Crystal, Symmetry, Case, Theory, Result
RaSr2S3, P-3m1, -, HSE, lattice parameter a 4.391 Å; c-axis length 10.82 Å; density ρ 4.569 g cm⁻³; mean distance to the closest neighbouring atom 3.084 Å; shortest interatomic contact 3.054 Å
orthorhombic Nb₂Si₄TiW, Pmm2, "molybdenum atom occupying a tungsten lattice site, 1 in every 4 substituted", r²SCAN, lattice parameter a 3.246 Å; unit-cell parameter b 7.824 Å; c-axis length 4.838 Å; average distance from the impurity site to the 12 nearest atoms 2.807 Å; ΔV_atom/V_atom 0.003 %
Ga8P7As, P3m1, "Zn substituting for Ga (site 6 of 8), 1 in 24", r²SCAN, lattice parameter a 3.851 Å; c-axis length 25.52 Å; average distance from the impurity site to the 4 nearest atoms 2.371 Å; ΔV_atom/V_atom -0.197 %
monoclinic Cd₂S₃Se₃Zn₄, Pm, "gold atom occupying a zinc lattice site (site 1 of 4), 1 in every 8 substituted", r²SCAN, lattice parameter a 7.063 Å; unit-cell parameter b 3.950 Å; c-axis length 9.975 Å; average distance from the impurity site to the 4 nearest atoms 2.531 Å; ΔV_atom/V_atom 0.995 %